Calculated properties

r²SCAN run on Mn at the Σ11 (113)[1-10] symmetric tilt grain boundary in bcc Mo, X_Mo substitutional at the GB, distance to GB plane 1.1 Å, one X atom per 0.99 nm² (remark: this method missed its lab check) finished: E_seg relative to a substitutional site in bulk Mo (negative if bound) = -0.27 eV